1. TiNbGaC (P-6m2): HSE06 hybrid DFT calculated band gap 0.0 eV